Calculated properties

compound	symmetry	method	result
Zr2InN	R-3m	DFT (r2SCAN)	Zr 4d projected DOS at the Fermi level (states/eV per Zr atom) 0.67; In 5s projected DOS at the Fermi level (states/eV per In atom) 0.018; In 5p projected DOS at the Fermi level (states/eV per In atom) 0.16; N 2p projected DOS at the Fermi level (states/eV per N atom) 0.061
HfTi2Pd9	P4/mmm	DFT (r2SCAN)	g(EF) 0.28 per eV per atom